lithium lead fluoride (LiPbF3) [R-3c, No. 167]
functional: r2SCAN
volume: 11.9 Å3/atom

RbCu3Cl4 [I222]
functional: DD-r2SCANH with spin-orbit coupling
calculated E_gap: 4.81 eV

SiH [Pnma]
functional: r2SCAN
mass density: 1.58 g/cm³
energy above the convex hull of competing phases: 45 meV atom⁻¹
cohesive energy per atom: 3.46 eV per atom

calcium lead molybdenum oxide (Ca2PbMoO6) [P2_1, No. 4]
functional: r2SCAN
mass density: 5.91 g/cm³
cohesive energy per atom: 5.46 eV per atom

δ-diyttrium trisulfide
functional: r2SCAN
mh* along the heaviest direction: 2.53 m_e
VB1–VB2 splitting at the VBM: 0.22 eV
smallest direct gap between the first and second conduction bands near the band edge: 0.09 eV
closest approach in energy of the top valence band to the next lower band around the VBM: 0.14 eV
magnitude of the exchange splitting of the conduction band edge: 0.00 eV
splitting between the spin-up and spin-down valence band maxima: 0.00 eV

calcium magnesium gallium nitride (CaMg2GaN3) [P6_3/mmc, No. 194]
functional: r2SCAN, of the electrons alone, at long wavelengths
refraction index: 2.562
birefringence: 0.449

strontium bismuth telluride (SrBi3Te4) [Pm-3m, No. 221]
functional: r2SCAN
mass density: 7.30 g/cm³
energy above the convex hull of competing phases: 153 meV atom⁻¹
cohesive energy per atom: 2.74 eV per atom
total DOS at the Fermi energy: 0.56 per eV per atom

Rb2TaNbO6 [Ima2], temperature: 300
functional: r2SCAN
κL along the highest-κ direction at 300 K (r2SCAN, BTE): 2.09 W m-1 K-1
lattice contribution to the thermal conductivity at 300 K (directional average, single isotope per element, r2SCAN + BTE): 1.99 W m-1 K-1
τ_4ph⁻¹/τ_tot⁻¹ for heat-carrying modes (r2SCAN-BTE, T = 300 K): 18 %
cutoff MFP giving half of the total lattice thermal conductivity at 300 K by the BTE with the r2SCAN meta-GGA: 3.6 nm

yttrium aluminum bromide (Y3AlBr3) [Pm-3m, No. 221]
functional: r2SCAN
room-temperature resistivity: 29.3 μΩ·cm

rubidium tin fluoride (RbSn2F5) [Cm, No. 8]
functional: an independent-particle absorption spectrum (r2SCAN+rVV10, shifted to HSE06's gap)
remark: by direct transitions alone, 0.52 eV above the indirect gap
photon energy at α = 1 × 10⁴ cm⁻¹: 3.35 eV

rhodium ditelluride (RhTe2) [C2/m, No. 12]
functional: r2SCAN
total magnetic moment per atom: 0.00 Bohr magnetons per atom

cesium potassium scandium fluoride (Cs2KScF6) [Fm-3m, No. 225]
functional: r2SCAN
low-frequency dielectric constant: 8.4

ThHgBiN [P4/nmm]
functional: LDA
mass density: 12.19 g/cm³
total DOS at the Fermi energy: 0.27 per eV per atom

NaCaAs [F-43m]
functional: r2SCAN
total magnetic moment per atom: 0.00 Bohr magnetons per atom

Na2BaPt [Cmcm]
functional: r2SCAN
E_f: -0.39 eV per atom

pilsenite (Bi4Te3)
functional: r2SCAN
average screening-induced shift of the tellurium 3d5/2 level: 0.45 eV

NOF3 [P63mc]
functional: HSE06
calculated min. direct gap: 7.73 eV

KNO [P-1]
functional: HSE06
calculated min. direct gap: 3.94 eV

mercury tin fluoride (Hg3SnF6) [C2/m, No. 12]
functional: HSE06
calculated E_gap: 2.82 eV

InTeI [Pmmn]
functional: derived from perturbation theory for the dielectric response (r2SCAN)
highest principal index of refraction: 3.22
mean Born dynamical charge on In: 3.90 e

Mg-Ag compound MgAg3 [P6_3/mmc, No. 194]
functional: r2SCAN
line resistivity at 8 nm linewidth and 300 K (square cross-section, r2SCAN): 14.0 μΩ·cm

InSnSBr [Pmn2_1, No. 31]
functional: optB86b-vdW
E_f: -0.60 eV per atom

gamma-titanium monoaluminide
functional: PBEsol
volume: 15.8 Å3/atom

tin niobate (SnNb2O6) [P-31m, No. 162]
functional: r2SCAN+rVV10
mass density: 5.39 g/cm³
cohesive energy per atom: 6.32 eV per atom